First-principles data

crystal  space group  system  functional  result
Ba2Sc2O5  C2/m  -  DFT-PBEsol  formation energy per atom -3.22 eV/atom
ClGaS  #38  +1.5% biaxial strain in the (001) plane  r²SCAN+D3(BJ)  V/N 26.5 Å^3/atom
Ta4AlW5  P4/mmm  -  DFT-PBEsol  V/N 16.3 Å^3/atom
Na2TiWN4  I-4  -  DFT-HSE06  V/N 14.8 Å^3/atom
SrMgPd4Sn2  R-3m  -  DFT-PBEsol  formation energy per atom -0.68 eV/atom
CrN₇Ti₅Zr  #160  -  DFT-r2SCAN  net magnetization 0.16 Bohr magnetons per atom
F₂O₉Pb₂Ti₄  #12  -2% biaxial strain in the (010) plane  PET-OMat-S (machine-learned potential)  E_strain 5.405 meV per atom; mean biaxial stress (tension positive) -3.417 GPa
CdHg₃S₄  #160  -  PBE0  theoretical direct band gap 1.252 eV